Calculated properties

[LaF(OH)(H2O)6]⁺(aq) (dodecahedral geometry, singlet state) was studied in B3LYP-D4/C-PCM with 12 explicit outer waters, where its average first-shell La–F distance equals 2.418 Å, its mean La–O(hydroxido) bond length equals 2.493 Å, its average La–Ow bond distance equals 2.681 Å, its count of donated hydrogen bonds to outer-sphere water equals 12 and its H-bond count with outer waters (solute as acceptor) equals 7.